{"formula": "ordered Zn0.5Hg0.5Se", "sg": "P-4m2, #115", "xc": "PET-OMAD-S (machine-learned potential)", "G_VRH [GPa]": 20.67, "aggregate Young's modulus Y (VRH) [GPa]": 55.20, "Γ-point frequency of the computational cell's topmost phonon branch [cm-1]": 203.8, "energy of mixing ΔE_mix (reference states: ZnSe and HgSe, both in space group F-43m) [meV atom⁻¹]": 13.94, "Poisson's ratio (Voigt–Reuss–Hill average)": 0.335, "isotropic aggregate VP [km/s]": 3.467}
{"formula": "hcp K", "sg": "P63/mmc", "xc": "DFT-PBEsol", "lowest zone-centre optic mode frequency (negative when imaginary) [cm-1]": 33.59}
{"formula": "Pb1 S4 Y3", "sg": "Pm-3m, #221", "xc": "PET-OMAD-S (machine-learned potential)", "bulk elastic modulus [GPa]": 85}
{"formula": "Cs2AuSbCl6", "sg": "Fm-3m", "case": "on the lattice of Cs2AgSbCl6", "xc": "DFT (LDA)", "remark": "doubtful: the gap is so narrow that the bands may be crossed or inverted", "calculated lowest direct bandgap [eV]": 1.321}